Calculated properties

According to r2SCAN+rVV10, AlEt3 adsorbed on bare TiN(111), ending in Ti (intact molecule, surface coverage 1.08 nm^-2) (remark: the program warned about an electronic state; the slab's magnetism is unchecked; the slab's magnetism is probably much exaggerated; at best metastable, as a reacted form is lower in r2SCAN+rVV10) has a shortest bond from adsorbate Al to surface Ti of 2.67 Å, a shortest bond from adsorbate C to surface Ti of 2.42 Å, a shortest bond from adsorbate H to surface Ti of 1.96 Å, a largest change in Al-C bond length on adsorption of 0.165 Å, a largest change in C-H bond length on adsorption of 0.145 Å and a largest change in C-C bond length on adsorption of 0.015 Å.
According to r2SCAN meta-GGA, an In atom (bonded to 5 O and 1 H; to 6 O without the defect; 1.97 Å from the defect) at an O vacancy holding one H (charge +1; as H on metal; the missing O was bonded to 1 In and 2 Ga; nearest metals Ga at 1.9 Å, Ga at 2.1 Å, In at 2.3 Å, Zn at 2.8 Å and Zn at 3.1 Å) in am-InGaZnO4 (remark: not checked against measurements; a learned potential made the glass; includes a lasting rearrangement of the glass; without the cell's charged background, about 0.2 eV higher per unit of positive charge; with the core hole its sign may differ) has an initial-state In 1s binding-energy shift (relative to its element's mean in the defect-free film) of 0.35 eV and an initial-state In 1s binding-energy shift (relative to the same atom without the defect) of 0.32 eV.